Calculated properties

Q: What does transition-state theory on r²SCAN+rVV10 give for the reaction [C5H5N]* + Ru(tmm)(CO)3 → [C5H5N]Ru(tmm)(CO)2* + CO (Ru(tmm)(CO)3 = tricarbonyl(trimethylenemethane)ruthenium) at a full inhibitor layer of pyridine (bound by pyridine → C5H4N* + H*; 2.0 per nm²), less one molecule per cell, on amorphous MoO3 with an OH density of 4.1 nm⁻², as a model of native Mo oxide (in-plane cell area 1.46 nm², pressure of the gas 10 Pa) (remark: not checked against measurements; a structure isn't fully relaxed; from a constrained structure, not a true saddle; one patch of a glass that a learned potential made; with estimated vibrations)?
A: The log10 of the net rate per site in s⁻¹ at 150 °C, for this reaction in the absence of competing ones is -21.7, the log10 of the net rate per site in s⁻¹ at 250 °C, for this reaction in the absence of competing ones is -17.7 and the log10 of the net rate per site in s⁻¹ at 350 °C, for this reaction in the absence of competing ones is -14.9.

Q: What does transition-state theory on r²SCAN+rVV10 give for MoCl5 adsorbed on a full inhibitor layer of benzoic acid (bound by PhCOOH + OH* → C7H5O2* + H2O; 4.5 per nm²) on non-crystalline Al2O3 with 7.2 surface OH groups per square nanometer (in-plane cell area 1.11 nm², pressure of the gas 10 Pa) (remark: not checked against measurements; one patch of a glass that a learned potential made; the slab has a lower form; with estimated vibrations)?
A: The log10 of the equilibrium fractional coverage by the intact molecule at 400 °C, ignoring reactions is -9.5.

Q: What does transition-state theory on optB88-vdW//r²SCAN+rVV10 give for the reaction [C4H9S]* + Hf(OiPr)4 → OiPr* + [C4H9S]Hf(OiPr)3 (Hf(OiPr)4 = tetraisopropoxohafnium) at a full inhibitor layer of butanethiol (bound by BuSH → C4H9S* + ½ H2; 6.1 per nm²), less one molecule per cell, on bare copper(111) (in-plane cell area 1.48 nm², pressure of the gas 10 Pa) (remark: not checked against measurements; a higher saddle may lie on the way; a surface atom is drawn up, over an unknown barrier; an inhibitor lifts off the surface, over an unknown barrier; from a constrained structure, not a true saddle; the separated products may be too high; the true top may be higher; with estimated vibrations)?
A: The log10 of the net rate per site in s⁻¹ at 150 °C, for this reaction in the absence of competing ones is -19.2, the log10 of the net rate per site in s⁻¹ at 250 °C, for this reaction in the absence of competing ones is -15.9 and the log10 of the net rate per site in s⁻¹ at 350 °C, for this reaction in the absence of competing ones is -13.8.

Q: What does transition-state theory on r²SCAN+rVV10 give for the reaction Hf(NMe2)4 → C8H23HfN4* + H* (by C-H scission; Hf(NMe2)4 = tetrakis(dimethylamido)hafnium) at a full inhibitor layer of diethyl disulfide (bound by Et2S2 → 2 C2H5S*; 2.5 per nm²), less one molecule per cell, on bare ruthenium(0001) (in-plane cell area 1.57 nm², pressure of the gas 10 Pa) (remark: not checked against measurements; an unconfirmed saddle; with estimated vibrations)?
A: The Arrhenius activation energy of the reaction from the adsorbed state at 250 °C is 0.81 eV, the log10(ν / s⁻¹) of the reaction out of the adsorbed state at 250 °C is 13.1, the base-10 logarithm of the unimolecular rate constant from the adsorbed state in s⁻¹ at 250 °C is 5.3 and the base-10 logarithm of the reactive sticking coefficient, 250 °C is -3.8.

Q: What does HSE06-D3(BJ)//r²SCAN+rVV10 give for the reaction [C6H6N]* + HfCl4 → Cl* + [C6H6N]HfCl3 at a full inhibitor layer of aniline (bound by aniline + OH* → C6H6N* + H2O; 4.6 per nm²) on hydroxylated m-HfO2(-111) (2.3 terminal OH/nm², 2.3 bridging OH/nm²) (in-plane cell area 1.31 nm²) (remark: not checked against measurements; a higher saddle may lie on the way; an unconfirmed saddle)?
A: The TS energy relative to separated reactants is 2.16 eV and the activation barrier from the adsorbed state is 2.63 eV.

Q: What does rev-vdW-DF2//r²SCAN+rVV10 give for MoCl5 adsorbed on a full inhibitor layer of phenol (bound by phenol → C6H5O* + ½ H2; 2.7 per nm²) on bare W(110) (1.48 nm² cell) (remark: not checked against measurements)?
A: The molecular adsorption energy, E(surface + molecule) − E(surface) − E(molecule) is -1.66 eV.

Q: What does optB88-vdW//r²SCAN+rVV10 give for the reaction Ru(dmpd)* + H2 → RuH* + Hdmpd on Cu2O(100) with 5.6 bridging OH per nm² (a model of copper's native oxide), carrying the product of O-H* + Ru(dmpd)2 → O-Ru(dmpd)* + Hdmpd (1.43 nm² cell) (remark: not checked against measurements; the precursor's own reaction is doubtful; the reference surface relaxed to a lower form)?
A: The ΔE_rxn (separated reactants → adsorbed products) is -0.13 eV, the reaction energy from the separated reactants to the separated products is 2.50 eV, the E(separated products) − E(separated reactants), with the surface annealed is 1.90 eV and the byproduct desorption energy, E_des is 2.63 eV.

Q: What does RPBE//r²SCAN+rVV10 give for an inhibitor layer of trimethoxy(propyl)silane (bound by Si(nPr)(OMe)3 → SiC6H15O3* + ½ H2) on uncovered cubic TaN(100) in a distorted form (in-plane cell area 1.54 nm²) (remark: r2SCAN+rVV10 missed its lab check on layers' densities and losses; its electronic state is in doubt)?
A: The areal density at saturation (limit: no sites left, or further molecules bound more than 1.8 eV less strongly than the first) is 1.3 molecules per nm².

Task: estimate the transition-state theory on HSE06-D3(BJ)//r²SCAN+rVV10 result for (cyclopentadienyl)tris(dimethylamido)hafnium adsorbed on (0001) surface of wurtzite CoO bearing 5.7 bridging OH groups per square nanometre, representing cobalt native oxide (in-plane cell area 1.40 nm²) (remark: not checked against measurements; includes a rearrangement of the surface).
Answer: activation energy for molecular desorption from the Arrhenius equation at 250 °C 1.58 eV, log10 of the first-order rate constant for molecular desorption in s⁻¹ at 150 °C 4.6, log10 of the first-order rate constant for molecular desorption in s⁻¹ at 250 °C 8.2, log10 of the first-order rate constant for molecular desorption in s⁻¹ at 350 °C 10.6 and log10 of the first-order rate constant for molecular desorption in s⁻¹ at 450 °C 12.3

Q: What does transition-state theory on optB88-vdW//r²SCAN+rVV10 give for the reaction [C5H7O2]* + CoCp(CO)2 → [C5H7O2]Co(C5H5)(CO)* + CO (CoCp(CO)2 = dicarbonyl(cyclopentadienyl)cobalt) at a full inhibitor layer of acetylacetone (enol) (bound by Hacac → C5H7O2* + ½ H2; 2.7 per nm²) on bare cobalt(0001) (in-plane cell area 1.47 nm², pressure of the gas 10 Pa) (remark: not checked against measurements; a higher saddle may lie on the way; no saddle was found; the products lie above the transition state; with estimated vibrations)?
A: The log10 of the net rate per site in s⁻¹ at 150 °C, for this reaction in the absence of competing ones is -16.8, the log10 of the net rate per site in s⁻¹ at 250 °C, for this reaction in the absence of competing ones is -13.9 and the log10 of the net rate per site in s⁻¹ at 350 °C, for this reaction in the absence of competing ones is -11.8.

Task: estimate the transition-state theory on optB88-vdW//r²SCAN+rVV10 result for the reaction MoO2Cl2 → MoO2Cl* + Cl* at a full inhibitor layer of butanethiol (bound by BuSH + OH* → C4H9S* + H2O; 5.8 per nm²) on La2O3(0001) (hexagonal, hydroxylated, 10.0 OH/nm²) (in-plane cell area 1.20 nm², pressure of the gas 10 Pa) (remark: not checked against measurements; from a constrained structure, not a true saddle; the slab has a lower form; the surface has many forms, and lower ones may exist; with estimated vibrations).
Answer: base-10 logarithm of the unimolecular rate constant from the adsorbed state in s⁻¹ at 400 °C -0.3

Q: What does transition-state theory on r²SCAN+rVV10 (no better than guessing on published processes) give for the initial uptake of bis(ethylcyclopentadienyl)ruthenium with no inhibitor on Co(0001), with a full layer of H in fcc hollows versus methylated amorphous SiO2 (a model of SiOCH), with 2.8 Si-CH3 and 1.4 OH per nm² (at 10 Pa precursor) (remark: this method missed its lab check on sticking probabilities; first steps on ideal surfaces, not a film's selectivity; one patch of a glass that a learned potential made; the slab may have a lower form; this approach missed its lab check on selectivity; uptake on H-covered Co may be too high; uptake on SiOCH may be too high)?
A: The log10(rate on H-covered Co / rate on SiOCH) at 250 °C is 4.5 and the log10(rate on H-covered Co / rate on SiOCH) at 350 °C is 3.0.

Task: estimate the r²SCAN+rVV10 result for the reaction MoO2Cl2 → MoO2Cl* + Cl* at a full inhibitor layer of pyridine (bound by pyridine → C5H4N* + ½ H2; 4.6 per nm²) on bare Mo(110) (1.54 nm² cell) (remark: not checked against measurements).
Answer: TS energy relative to separated reactants -0.45 eV and ΔE_rxn (separated reactants → adsorbed products) -0.99 eV

Q: What does r²SCAN+rVV10 give for the reaction OH* + PhPO3H2 → C6H6O3P* + H2O (PhPO3H2 = phenylphosphonic acid) on methylated amorphous SiO2 (a model of SiOCH), with 2.8 Si-CH3 and 1.4 OH per nm² (1.45 nm² cell) (remark: one patch of a glass that a learned potential made; the slab may have a lower form)?
A: The length of the new Si-O bond in the product is 1.63 Å.

Q: What does transition-state theory on rev-vdW-DF2//r²SCAN+rVV10 give for MoO2Cl2 adsorbed on a full inhibitor layer of (dimethylamino)trimethylsilane (bound by SiMe3(NMe2) → SiC5H14N* + ½ H2; 0.9 per nm²) on bare Pnma-NiSi(010) (b < a, c) (in-plane cell area 1.13 nm²) (remark: not checked against measurements; the slab has a lower form; with estimated vibrations)?
A: The activation energy for molecular desorption from the Arrhenius equation at 400 °C is 2.16 eV, the log10 of the first-order rate constant for molecular desorption in s⁻¹ at 250 °C is -2.6, the log10 of the first-order rate constant for molecular desorption in s⁻¹ at 400 °C is 2.0 and the log10 of the first-order rate constant for molecular desorption in s⁻¹ at 550 °C is 5.0.

Task: estimate the HSE06-D3(BJ)//r²SCAN+rVV10 result for the reaction O-H* + HfCl4 → O-HfCl3* + HCl at a full inhibitor layer of butylphosphonic acid (bound by BuPO3H2 + OH* → PC4H10O3* + H2O; 1.4 per nm²) on amorphous WO3, OH coverage 4.1 nm⁻² (native WOx model) (in-plane cell area 1.46 nm²) (remark: not checked against measurements; one patch of a glass that a learned potential made).
Answer: TS energy relative to separated reactants -0.52 eV, activation barrier from the adsorbed state 0.77 eV, transition-state destabilization by the inhibitor (positive if raised), inhibited minus uninhibited surface at their respective best sites 0.35 eV, ΔE_rxn (separated reactants → adsorbed products) -1.26 eV and reaction energy from the separated reactants to the separated products -0.87 eV

Task: estimate the r²SCAN+rVV10 result for the reaction [C4H7O]* + MoCl5 → Cl* + [C4H7O]MoCl4* at a full inhibitor layer of butanal (bound by butanal → C4H7O* + ½ H2; 5.4 per nm²) on bare platinum(111) (in-plane cell area 1.67 nm²) (remark: an unconfirmed saddle; the reference layer relaxed to a lower form).
Answer: dTS(Mo–O), reacting atoms 2.12 Å, dTS(Mo–Cl), reacting atoms 3.07 Å and dTS(Cl–Pt), reacting atoms 2.38 Å

Task: estimate the transition-state theory on r²SCAN+rVV10 result for tricarbonyl(trimethylenemethane)ruthenium adsorbed on a full inhibitor layer of 3-hexyne (bound by hexyne + H* → C6H11*; 3.1 per nm²), less one molecule per cell, on TiN(111), with a full layer of O in the places of the next N, and H on one O in three (1.62 nm² cell, gas at 10 Pa) (remark: not checked against measurements; with estimated vibrations).
Answer: log10 of the equilibrium fractional coverage by the intact molecule at 250 °C, ignoring reactions -9.3

Task: estimate the HSE06-D3(BJ)//r²SCAN+rVV10 result for the reaction Ru(tmm)(CO)3 → RuC7H6O3* (in which the surface's O-H bond parts; Ru(tmm)(CO)3 = tricarbonyl(trimethylenemethane)ruthenium) at a full inhibitor layer of (dimethylamino)trimethylsilane (bound by SiMe3(NMe2) + H* → SiC3H9* + C2H7N; 2.8 per nm²) on OH-terminated wurtzite ZnO(0001) with a bridging hydroxyl density of 5.6 nm⁻² (in-plane cell area 1.44 nm²) (remark: not checked against measurements; the polar slab has an unscreened field).
Answer: TS energy relative to separated reactants 1.44 eV, activation barrier from the adsorbed state 1.85 eV and ΔE_rxn (separated reactants → adsorbed products) 0.98 eV

Q: What does HSE06-D3(BJ)//r²SCAN+rVV10 give for tris(methylcyclopentadienyl)yttrium adsorbed on amorphous Si3N4 with 4.3 NH2 and 4.3 NH per nm² (1.16 nm² cell) (remark: not checked against measurements; one patch of a glass that a learned potential made; the reference surface relaxed to a lower form; the slab has a lower form)?
A: The molecular adsorption energy, E(surface + molecule) − E(surface) − E(molecule) is -1.60 eV.

Task: estimate the transition-state theory on ωB97M-V//r²SCAN+rVV10 result for the reaction O-[C3H9Si]* + Hf(NMe2)4 → O-Hf(NMe2)3* + [C3H9Si]NMe2 (Hf(NMe2)4 = tetrakis(dimethylamido)hafnium) at a full inhibitor layer of (dimethylamino)trimethylsilane (bound by SiMe3(NMe2) + H* → SiC3H9* + C2H7N; 2.5 per nm²) on amorphous Si2N2O with 1.7 NH2, 3.4 OH and 3.4 NH per nm² (1.18 nm² cell, gas at 10 Pa) (remark: not checked against measurements; an unconfirmed saddle; its edge-sharing tetrahedra may be unusually reactive; one patch of a glass that a learned potential made; the slab has a lower form; with estimated vibrations).
Answer: base-10 logarithm of the unimolecular rate constant from the adsorbed state in s⁻¹ at 250 °C -19.6

Q: What does optB88-vdW//r²SCAN+rVV10 give for the reaction Mo(CO)6 → MoC6O6(NH2)* (in which the surface's Si-N bond parts, with what it took from the surface in brackets) on Si(100)(2×1) saturated with one NH2/H pair per dimer (all NH2 on one side of the row) (in-plane cell area 1.18 nm²) (remark: not checked against measurements)?
A: The reaction energy before product desorption, relative to the separated reactants, with the surface annealed is -0.27 eV.